Calculated properties

CoNi2 (P-3m1) / PBEsol / V/N: 10.4 Å3/atom
intermetallic PdNi₂ (I4/mmm) / EAM (force field) / VRH shear modulus G: 54.15 GPa / E_Hill: 145.1 GPa / elastic tensor component C11: 239.5 GPa / elastic tensor component C12: 84.17 GPa / elastic tensor component C13: 132.6 GPa / elastic tensor component C33: 180.5 GPa